{"compound": "Ca4Zn2N2BiSb", "space_group": "I4/mmm, No. 139", "method": "sX-LDA", "remark": "doubtful: it includes the strain energy of another functional's geometry", "mixing energy relative to Ca2ZnNSb and Ca2ZnNBi in the P4/mmm structure [meV atom⁻¹]": 1.733}